Computed values

PBE predicts that Sr6N2BiAs (Fm-3m) has an average electron effective mass of 0.12 m_0.
PBEsol gives Mg2GeHfO6 (R3) an average electron effective mass of 0.45 m_0.
rev-vdW-DF2 gives SnSiS2Se2 (P2/m) an average electron effective mass of 0.25 m_0.
r2SCAN predicts that Li2AsPS6 (Cm) (+2% biaxial strain in the (100) plane) has an average electron effective mass of 2.22 m_0.
PBEsol gives Ga5AlSb6 (Cm) (remark: doubtful: the gap is so narrow that the bands may be inverted) an average electron effective mass of 0.02 m_0.
GLLB-SC gives GeSi2O6 (C222) an average electron effective mass of 0.61 m_0.
PBEsol predicts that alpha-TeO2 (P41212) (-1.2% uniaxial strain along [110]) has an average electron effective mass of 0.80 m_0.
PBEsol+D3 predicts that demicheleite-(Br) (BiSBr) (Pnma) has an average electron effective mass of 0.39 m_0.
PBEsol predicts that ZnAl2GeN4 (Pm) has an average electron effective mass of 0.23 m_0.
PBE predicts that HfZr2O6 (P-3m1) (at 2 GPa) has an average electron effective mass of 0.93 m_0.
LDA gives Ge3Si3N8 (Pm) an average electron effective mass of 0.39 m_0.
PBE+D3(BJ) gives In4TeSeS2 (P3m1) (remark: doubtful: the gap is so narrow that the bands may be inverted) an average electron effective mass of 0.06 m_0.